Within HSE06 hybrid DFT, Ti on Hf's site next to Y on Hf's site in monoclinic HfO2 [P21/c] (charge 0, spin 1/2, about C1 symmetry, nucleus: O with 3 Hf at 2.04 to 2.15 Å, 2.69 Å from the atom with the most spin) (remark: a lower, rearranged state exists) is found to have a smallest-magnitude principal value of the ¹⁷O hyperfine tensor of 0.93 MHz, a ¹⁷O HFC principal value A_ii (second largest in magnitude) of 1.05 MHz, a ¹⁷O principal hyperfine coupling constant (largest in magnitude) of -16.2 MHz and a core-polarization contribution to the ¹⁷O isotropic hyperfine coupling constant of 4.64 MHz. A Ga atom (bonded to 4 O; 2.72 Å from the defect) at an O vacancy holding one H (charge -1; as H on metal; the missing O was bonded to 2 Ga and 2 Zn; nearest metals Zn at 1.8 Å, Zn at 2.2 Å, Ga at 2.7 Å, Ga at 3.1 Å and Ga at 3.4 Å) in amorphous oxide with a metal composition of In:Ga:Zn = 1:3:6 was studied in r2SCAN meta-GGA (remark: not checked against measurements; a learned potential made the glass; it may ionize in a larger cell; metals trap two of the electrons, and in HSE06 such forms are almost never as stable as charge +1; without the cell's charged background, about 0.2 eV higher per unit of positive charge; with the core hole its sign may differ), where its initial-state Ga 1s core-level binding energy shift relative to the Ga average in the defect-free film equals 0.21 eV and its initial-state contribution to the Ga 1s binding energy shift, referenced to the same atom with no defect present equals 0.20 eV. aqueous-phase oxidation of the Ge-Ge bond of GeH₂(OH)-GeH₃ (Ge cluster model) by H₂O₂ + HF (3 further explicit waters, etchant at 1 mol/L, its parts already together, multistep oxidation) was studied in ωB97M-V/SMD//B3LYP-D4 (remark: this method missed its lab check; probably too high, as this functional overestimates saddles with a long O-O bond; ωB97M-V's barriers for Ge and SiGe are far above those from measured etch rates), where its gas-phase electronic contribution to the activation free energy at 25 °C equals 75.7 kJ mol⁻¹, its implicit solvation contribution to the free energy barrier at 25 °C equals 10.5 kJ mol⁻¹, its ΔZPE‡ at 25 °C equals -7.5 kJ mol⁻¹, its ΔH‡_thermal (25 °C, excl. ZPE) equals 4.7 kJ mol⁻¹ and its entropy correction (-TΔS) to the Gibbs activation energy at 25 °C equals 40.8 kJ mol⁻¹. Within optB88-vdW//rev-vdW-DF2, the reaction AlI3* → AlI2* + I* on Al-terminated Al3Ta(110) precovered with 3.6 N(CH3)2 per nm² (1.4 nm² cell) (remark: the same calculation in rev-vdW-DF2 missed its lab check on clean surfaces' barriers; the layer rearranges into a higher form than its reference, and a lower one may exist; no saddle, and the path may rise further) is found to have an apparent barrier along the proposed path, referenced to the gas-phase reactant of -0.66 eV. Within r2SCAN+rVV10, the band of the rock of CH3 bonded to N (the highest in wavenumber of 3 such; one mode per cell) at the reacting site after the step SiMe3(NMe2) → SiMe3* + NMe2* on Rh(111) (clean) (1.0 nm² cell) (remark: the product may have lower forms) is found to have a contrib. of named motion to band of 75 %. The Hf(Al)-Cl(O) associate in sapphire (Al₂O₃) (in its lowest form at each charge) was studied in HSE06 hybrid DFT (remark: the pair may not be bound; the supercell may bias an open shell's anisotropy; not checked against measurements), where its (+2/+1) charge transition level above the VBM at -1.5% hydrostatic volume change equals 6.062 eV, its (+2/+1) charge transition level above the VBM at +1.5% hydrostatic volume change equals 6.024 eV, its (+2/+1) charge transition level above the VBM at -2% biaxial strain in the (001) plane equals 6.020 eV, its (+2/+1) charge transition level above the VBM at +2% biaxial strain in the (001) plane equals 5.829 eV, its (+2/+1) charge transition level above the VBM at -1% strain under uniaxial stress along [100], most favorable defect orientation equals 6.038 eV and its (+2/+1) charge transition level above the VBM at +1% strain under uniaxial stress along [100], most favorable defect orientation equals 6.014 eV. Within r2SCAN + T-matrix and Boltzmann transport, the point defect Hf(Ga) in GaSb-I (charge +1, no free-carrier scattering, 1e20 defects/cm³) (remark: this method missed its lab check on dopants that give free carriers; the defect's scattering is probably a little low) is found to have an average inverse phonon lifetime due to defects at 0.5 THz of 0.30 ns⁻¹, an average inverse phonon lifetime due to defects at 1 THz of 11 ns⁻¹, an average inverse phonon lifetime due to defects at 1.5 THz of 120 ns⁻¹, an average inverse phonon lifetime due to defects at 2 THz of 56 ns⁻¹ and an average inverse phonon lifetime due to defects at 3 THz of 8.5 ns⁻¹. Within DFT (PBEsol), polar orthorhombic HfO₂ (space group Pca2_1) with 6.25% of the cations replaced by Y and 3.12% by W (stress-free, one quasi-random Hf29Y2WO64 cell, uniform polarization reversal with the polar and spacer layers swapping roles) (remark: not checked against measurements) is found to have an energy difference between the reversed and initial states at fixed dopant positions of 0.7 meV per formula unit and a c-axis spontaneous polarization, half the polarization change on switching of 53.6 μC/cm2. the gas-phase formation of Ta(NH₂NH)(CH₃)₂Cl₂ and CH₄ from Ta(CH₃)₃Cl₂ and N₂H₄ by protonolysis was studied in transition-state theory with Eckart tunneling on ωB97M-V//ωB97X-D3(BJ) (remark: this method missed its lab check on rates), where its decadic logarithm of the reaction rate constant in cm³ per molecule per second at 100 °C in the high-pressure limit equals -18.9, its decadic logarithm of the reaction rate constant in cm³ per molecule per second at 200 °C in the high-pressure limit equals -18.3, its decadic logarithm of the reaction rate constant in cm³ per molecule per second at 300 °C in the high-pressure limit equals -17.8 and its decadic logarithm of the reaction rate constant in cm³ per molecule per second at 400 °C in the high-pressure limit equals -17.4. solid Os(C8H10O)(acac)2 (C8H10O has SMILES C1=CC2CC=CC(C1)O2) (molecular crystal, space group P-1, 2 formula units per primitive cell, hypothetical packing copied from the Ru analogue) was studied in r2SCAN-D4//rev-vdW-DF2 (remark: the same calculation in rev-vdW-DF2 missed its lab check on differences between like compounds), where its static energy of sublimation ΔE_sub, phonons and molecular vibrations excluded equals 134.3 kJ mol⁻¹, its molar sublimation enthalpy Δ_subH_m(298 K) equals 128.1 kJ mol⁻¹ and its dispersion component (D4) of the static energy of sublimation equals 86.7 kJ mol⁻¹. Within PBE0-D3(BJ)/SMD//B3LYP-D4, Si-O bond breaking by H₃PO₄(aq) in SiO₂ modeled as a SiF₃-OSi(OH)₃ cluster (6 further explicit waters, etchant at 1 mol/L, associative path) (remark: this method missed its lab check; the change with temperature is unreliable; a lower path may exist) is found to have a per-bond log10 TST rate (rate in s⁻¹) for 1 M etchant at T = 80 °C of 4.6 and a per-bond log10 TST rate (rate in s⁻¹) for 1 M etchant at T = 160 °C of 4.0. Within PBEsol on HSE06 geometries, the point defect Ag(Ti) in rutile TiO₂ [P4₂/mnm] (charge -2, spin 1/2, about C2h symmetry, nucleus: Ti with 6 O at 1.87 to 2.05 Å, 3.49 Å from the atom with the most spin, mean of 2 alike) (remark: not checked against measurements) is found to have an e²qQ/h of ⁴⁷Ti of -13.2 MHz.